Calculated properties

[r²SCAN] Ta2NbMo5 (I4/mmm, tetragonal): lattice constant a = 4.526 Å, unit-cell edge length c = 12.80 Å, density = 11.84 g/cm^3, average nearest-neighbor distance ⟨d_NN⟩ = 2.765 Å, shortest nearest-neighbor distance = 2.759 Å
[HSE12s] CoAuSn4, film, in (10-10) orientation,, t_film ≈ 8 Å, surface ∥ parent {211}_cubic, outermost Sn → Bi: calculated band-gap energy = 0.00 eV
[rVV10] SiGe3S4 (Cm, monoclinic): cell volume per atom = 24.1 Å³/atom
[BEEF-vdW] Ba2Pt6GaAs (R-3m, rhombohedral): calculated band-gap energy = 0.00 eV
[GGA-PBEsol] CoPtCu4Al (Pm, monoclinic): mean separation ⟨d⟩ between platinum and its 12 closest neighbors = 2.619 Å, mean separation ⟨d⟩ between cobalt and its 12 closest neighbors = 2.613 Å
[rVV10] TaSn2S6 (C2/m, monoclinic), freestanding sheet, thickness of 2 layers: work function φ = 5.74 eV
[r2SCAN+SOC] Sc8As3Te4S (R-3m, rhombohedral), neutral vacancy on the arsenic sublattice, 32-atom supercell, elemental reference states (remark: doubtful: it includes the strain energy of another functional's geometry): formation energy = 4.33 eV
[r²SCAN] Mo3Ni (Pm-3n, cubic), neutral vacancy on the molybdenum sublattice, 32-site supercell: average nearest-neighbor outward relaxation at the defect site = -0.046 Å, maximum host-atom displacement = 0.143 Å
[N12] Sc6RuGe2 (P-62m, hexagonal) (remark: doubtful: it includes the strain energy of another functional's geometry): E_f = -0.60 eV per atom
[r²SCAN] WC-type ZrTe, zirconium-site hafnium, substituted fraction x = 1/18: ΔE_sub = 0.56 eV
[PET-MAD-S 1.6 (machine-learned potential)] In2Ga2BAs5 (Cm, monoclinic), arsenic-site germanium (site 2 of 5), substituted fraction x = 1/15: ΔE_sub = 1.01 eV
[HISS+SOC] CoGa4Al (I4/mcm, tetragonal), neutral aluminum on the cobalt site, 24-site supercell: D(E) averaged from about 0.4 eV below to about 0.4 eV above E_F = 0.211 states/eV per atom